Calculated properties

amorphous In-Ga-Zn oxide (In:Ga:Zn = 10:1:1), O atom (bonded to 2 In and 1 Ga; 2.59 Å from the defect) at interstitial H (charge -1; as a hydroxyl; nearest metals Zn at 2.5 Å, In at 2.6 Å, In at 2.8 Å, In at 2.9 Å and In at 3.3 Å)
functional: DFT (r2SCAN)
remark: such values missed their lab check; a learned potential made the glass; it may ionize in a larger cell; metals trap two of the electrons, and in HSE06 such forms are almost never as stable as charge +1
¹⁷O C_Q: 4.91 MHz
EFG asymmetry parameter η: 0.74

copper (Fm-3m, cubic), pair of substitutional nickel (replacing copper) and interstitial hydrogen atoms, separated by 1.64 Å, 4 host atoms adjacent to both, 5 Cu around H, 108-site supercell
functional: PBEsol on rescaled r2SCAN geometries
remark: not checked against measurements
Eb (positive if bound): 0.179 eV

pre-reaction complex of the gas-phase protolysis Nb(CH₃O)₅ + N₂H₄ → Nb(NH₂NH)(CH₃O)₄ + CH₃OH, S = 0
functional: ωB97X-D3(BJ)
entropy relative to the separated reactants at 298 K and 1 bar: -177.3 J/(mol K)
Hirshfeld fragment charge (first reactant): -0.17 e

hexagonal La₂O₃(0001) hydroxylated to 10.0 OH groups per nm², band of the bend of OH bonded to three La (mixed with the bend of OH bonded to Hf and two La; the 2nd highest in wavenumber of 3 such; 2 modes per cell) at the reacting site after the step O-H* + HfCl4 → O-HfCl3* + HCl, 1.2 nm² supercell
functional: DFT (PBEsol)
remark: such values missed their lab check in r2SCAN+rVV10; one of several forms of this termination; the product may have lower forms
intensity-weighted band center in the harmonic approximation: 652 cm-1

HCOOH adsorbed on Ru(0001) precovered with 1.9 (MeCp) per nm², 1.59 nm² cell
functional: rev-vdW-DF2
q_ads (Bader): -0.14 e
Δφ on adsorption: -0.20 eV
highest-frequency harmonic mode of the adsorbate: 2965 cm-1

a-Ga-Zn-O (cation ratio Ga:Zn = 1:5), Zn atom (bonded to 4 O; 3.64 Å from the defect) at interstitial H (charge -1; as H on metal; nearest metals Zn at 1.6 Å, Zn at 1.6 Å, Zn at 2.8 Å, Zn at 2.9 Å and Zn at 3.2 Å)
functional: LAK on r2SCAN geometries
remark: such values missed their lab check; a learned potential made the glass; usually not the lowest form at this charge; includes a lasting rearrangement of the glass
⁶⁷Zn quadrupole coupling constant (C_Q): 30.6 MHz

c-boron nitride, point defect Siᵢ, at the energy minimum of the migration path
functional: DFT (r2SCAN)
remark: a rival form or path lies close; not checked against measurements
lowest eigenvalue of the elastic dipole tensor in charge state +2, with the Fermi level at the VBM (positive for lattice expansion): 35.6 eV
elastic dipole tensor, middle principal component, q = +2, EF at VBM, positive if the defect expands the lattice: 36.6 eV
largest elastic dipole eigenvalue at charge +2, Fermi energy at the valence-band maximum (positive if the lattice expands): 63.4 eV

pristine In₀.₅Ga₀.₅As(110), surface Ga atom (bonded to 2 As, and to O of the adsorbate; 0.8 Å below the adsorbate-free surface's top heavy atom) beside adsorbed atomic O, surface concentration Γ = 0.69 nm⁻²
functional: r2SCAN+rVV10
remark: the alloy is an ordered stand-in; a bond of the surface opens
Ga-As bond length (min): 2.38 Å
longest Ga–As bond length: 2.39 Å
length of the Ga-O bond to the adsorbed species: 1.81 Å

Ta substituting for Si at the Σ5 (310)[001] symmetric tilt grain boundary in fluorite CoSi2, 1.12 solute atoms per nm²
functional: RPBE
remark: not checked against measurements; a lower structure may exist
segregation energy at the most favorable site relative to the corresponding bulk CoSi₂ site, negative if segregating: -1.03 eV

the gas-phase ligand exchange SiH3F + BH3 → SiH4 + BH2F
functional: ωB97X-D3(BJ)
d(Si–H) of the new bond in the first product: 1.48 Å
MBO(Si–H) for the new bond in the first product: 0.96
charge on Si in the first product from Hirshfeld population analysis: 0.29 e
distance between the newly bonded B and F atoms in the second product: 1.32 Å
MBO(B–F) for the new bond in the second product: 1.21
net charge on B in the second product from Hirshfeld population analysis: 0.26 e

rhombohedral lanthanum aluminum oxide, point defect Ca_{La}, ground-state configuration in each charge state
functional: DD-r2SCAN
remark: not checked against measurements
acceptor ionization energy (0/-): 0.67 eV

amorphous indium gallium zinc oxide with an atomic ratio of In:Ga:Zn = 2:1:2, O atom (bonded to 2 In and 1 Ga; 3.30 Å from the defect) at an O vacancy (charge +2; the missing O was bonded to 2 In, 1 Ga and 1 Zn; nearest metals Ga at 2.1 Å, Zn at 2.4 Å, In at 2.4 Å, In at 2.7 Å and Ga at 3.0 Å)
functional: LAK on r2SCAN geometries
remark: such values missed their lab check; a learned potential made the glass; includes a lasting rearrangement of the glass
¹⁷O C_Q: 4.23 MHz

ZrSiO4 (I41/amd), F on O's site next to a vacancy of Zr, charge 0, spin 1/2, about C1 symmetry, nucleus: O with 1 Si at 1.61 Å and 2 Zr at 2.14 to 2.28 Å, 2.71 Å from the atom with the most spin
functional: r2SCAN on HSE06 geometries
remark: this charge is never the stable one; in a test radical the isotropic part was over 25% off the all-electron value
isotropic ¹⁷O hyperfine constant A_iso: -2.37 MHz
¹⁷O dipolar hyperfine coupling T (A∥ = a_iso + 2T): -5.74 MHz

hafnium zirconate (Pc, monoclinic), point defect Mn_{Hf}, polar orthorhombic phase, Hf and Zr in alternate (001) planes, charge -2, spin 5/2, about C1 symmetry, nucleus: Zr with 7 O at 2.06 to 2.26 Å, 3.43 Å from the atom with the most spin
functional: DD-PBE0 on HSE06 geometries
remark: hardly checked against measurements for such a metal; the isotropic part lacks core polarization
anisotropic component (A∥ − A_iso)/2 of the ⁹¹Zr hyperfine tensor: -0.17 MHz

a-In-Ga-O (cation ratio In:Ga = 1:2), Ga atom (bonded to 5 O; to 4 O without the defect; 2.43 Å from the defect) at interstitial H (charge +1; as a hydroxyl; nearest metals Ga at 2.3 Å, Ga at 2.4 Å, In at 2.5 Å, Ga at 3.0 Å and In at 3.0 Å)
functional: DFT (r2SCAN)
remark: such values missed their lab check; a learned potential made the glass
C_Q (e²qQ/h) of ⁷¹Ga: -16.3 MHz
EFG asymmetry parameter η: 0.74

amorphous indium gallium zinc oxide with an atomic ratio of In:Ga:Zn = 2:1:3, O atom (of a hydroxyl; neighbours In at 2.16 Å (which has 6 O), In at 2.22 Å (5 O), Zn at 2.28 Å (5 O); H at 0.964 Å; 0.96 Å from the defect) at interstitial H (charge +1; as a hydroxyl; nearest metals In at 2.7 Å, In at 2.8 Å, Zn at 2.8 Å, Zn at 2.8 Å and Ga at 3.1 Å)
functional: r2SCAN with half a core hole
remark: such values missed their lab check; a learned potential made the glass; includes a lasting rearrangement of the glass
E_onset(with defect) − E_onset(without defect) for the same atom's O K-edge absorption: 2.09 eV
O K-edge XAS centroid shift vs. the same atom in the defect-free structure: 1.69 eV

a-In-Zn-O (cation ratio In:Zn = 1:3), O atom (of a hydroxyl; neighbours Zn at 2.03 Å (which has 5 O), Zn at 2.19 Å (3 O), Zn at 2.19 Å (5 O); H at 0.977 Å; 0.98 Å from the defect) at interstitial H (charge -1; as a hydroxyl; nearest metals Zn at 2.5 Å, Zn at 2.6 Å, Zn at 2.7 Å, Zn at 2.7 Å and Zn at 2.8 Å)
functional: DFT (r2SCAN)
remark: such values missed their lab check; a learned potential made the glass; it may ionize in a larger cell; metals trap two of the electrons, and in HSE06 such forms are almost never as stable as charge +1; includes a lasting rearrangement of the glass
¹⁷O C_Q: -5.50 MHz
EFG asymmetry parameter η: 0.61

an extra Co atom in amorphous Al2SiO5, charge 0, mean over cells
functional: DFT (r2SCAN)
remark: not checked against measurements; a learned potential made the glass; an electronic state is unsure
activation barrier for moving 10 Å from the ground-state site: 1.67 eV

amorphous indium gallium zinc oxide with an atomic ratio of In:Ga:Zn = 5:1:6, O atom (bonded to 3 In; 2.71 Å from the defect) at an O vacancy holding one H (charge +1; as H on metal; the missing O was bonded to 3 In; nearest metals In at 2.1 Å, In at 2.3 Å, In at 2.5 Å, Zn at 3.4 Å and In at 3.5 Å)
functional: DFT (r2SCAN)
remark: not checked against measurements; a learned potential made the glass; without the cell's charged background, about 0.2 eV higher per unit of positive charge; with the core hole its sign may differ
O 1s BE shift (initial state only) vs. mean O BE of the defect-free film: -0.44 eV
O 1s binding energy shift in the initial-state approximation, relative to the same atom without the defect: 0.20 eV

CdS (P63mc), wurtzite structure, in tension along [2-1-10], other stresses relaxed
functional: DFT (r2SCAN)
minimum eigenvalue of the acoustic tensor at 17.5% tensile strain: 3.8 GPa

F on S's site in free-standing monolayer MoSSe (Janus 2H)
functional: r2SCAN+rVV10
remark: such values missed their lab check
charge-state transition level (+/0) referenced to the VBM: 0.93 eV
donor ionization energy (+/0): 0.74 eV
CTL (+1/0) w.r.t. vacuum: -4.95 eV
acceptor ionization energy (0/-): 1.88 eV
charge-state transition level (0/-) under the CBM: -0.21 eV
CTL (0/-1) w.r.t. vacuum: -4.00 eV

beta-trisilicon tetranitride, Mg_{Si}-Hᵢ pair, spin state with total moment 1 μB for defect charge -2 and 0 μB for defect charge -3
functional: r2SCAN + one-dimensional multiphonon theory with HSE06 coupling
remark: one charge is never the lowest (negative U); it has rearranged away from the named sites; the pair isn't bound at some charges; one vibration describes it poorly; the carrier changes its orbital on the way; the repulsion is overstated; depends on where the coupling is taken; such values missed their lab check badly, and real capture can be far faster
direct NMP electron capture cross section, 300 K, charge state -2: 4.8e-20 cm²

zinc monoxide, N_{O}-Na_{Zn} pair, charge +2, spin 1, about C1 symmetry, nucleus: O with 4 Zn at 1.93 to 1.98 Å, 2.99 Å from the atom with the most spin
functional: PBEsol on HSE06 geometries
isotropic ¹⁷O hyperfine constant A_iso: -3.83 MHz
¹⁷O dipolar hyperfine coupling T (A∥ = a_iso + 2T): -1.74 MHz
¹⁷O quadrupole coupling constant: -0.58 MHz
Voronoi spin population of the atom: 0.020 electrons

sapphire (aluminium oxide), C_{O}-Y_{Al} pair, charge +1, spin 1/2, about C1 symmetry, nucleus: Al with 5 O at 1.84 to 1.99 Å and 1 C at 1.98 Å, 1.98 Å from the atom with the most spin
functional: hybrid DFT (HSE06)
remark: a lower, rearranged state exists
quadrupole coupling constant CQ(²⁷Al): -10.5 MHz
EFG asymmetry parameter η: 0.53
Voronoi spin population of the atom: 0.000 electrons
s-projected spin magnetization within the atom's PAW sphere: -0.004 electrons
p-orbital spin population in the atom's PAW sphere: -0.004 electrons
d-orbital spin population in the atom's PAW sphere: 0.002 electrons